| formula | case | method | remark | result |
|---|---|---|---|---|
| reaction Ru(PhEt)(chd)* → Ru(chd)* + PhEt* on Ru(0001) | PhEt: ethylbenzene, chd: 1,3-cyclohexadiene | rev-vdW-DF2 | this method puts whole depositions too far uphill | ΔE_rxn (species adsorbed separately) -2.46 eV |
| elementary step Al(C2H5)2Br* → Al(C2H5)Br* + C2H5* on Al3Sc(111) with mixed Al/Sc termination | - | RPBE//rev-vdW-DF2 | - | activation barrier relative to the adsorbed reactant 0.61 eV; TS energy vs. gas-phase reactant 0.09 eV |
| hydroxylated (101) face of α-cristobalite SiO2 with 4.9 OH nm⁻² present as single silanols | band of the O-H stretch of OH bonded to Hf (the 3rd highest in wavenumber of 3 such; one mode per cell) at the reacting site before the step Hf-O-H* + SiCl4 → Hf-O-SiCl3* + HCl (earlier: HfCl4 binds at O-H and loses Cl as HCl, then H2O replaces the grafted group's Cl with OH, releasing HCl (three times)), 1.6 nm² cell | rev-vdW-DF2 | such values missed their lab check in r2SCAN+rVV10 | harmonic wavenumber 3683 cm^-1 |
| elementary step Ta(NH2)Cl5(ad) → TaCl5(ad) + NH2(ad) on ε-TaN(10-11) terminated by N atoms | - | harmonic transition-state theory on RPBE//rev-vdW-DF2 | further bonds break past the saddle | log10(k1/s⁻¹), forward step, T = 200 °C 12.7; log10(k1/s⁻¹), forward step, T = 300 °C 12.9; log10(k1/s⁻¹), forward step, T = 400 °C 13.1; common logarithm of the rate constant of the back reaction in s⁻¹ per site, at 300 °C and unit coverages -4.9 |